First-principles data

At the PBE+D3(BJ) level, VTaSe5 in Pm (biaxial ε∥ = +2%, (001) plane) (remark: doubtful: the gap is so narrow that the bands may be inverted) shows an average electron effective mass of 1.74 m0.